First-principles data

compound  case  functional  remark  net growth per cycle (GPC) of Ru at 100 °C [atoms/nm²]  net growth per cycle (GPC) of Ru at 200 °C [atoms/nm²]
Ru growth on Ru(0001) by thermal ALD with sequential pulses of Ru(DMPD)(EtCp) (DER) and O2  doses: 10 Pa for 2 s then 100 Pa for 10 s, with 5 s purges, dmpd: 2,4-dimethylpentadienyl  a mean-field microkinetic model on rev-vdW-DF2 (worse than guessing on published processes)  this model missed its lab check; the model has no sink for the precursor's carbon, so any that stays limits growth; no growth of Ru, with solid RuO2 favoured; that may be false, as this functional puts deposition too far uphill  0.00  0.00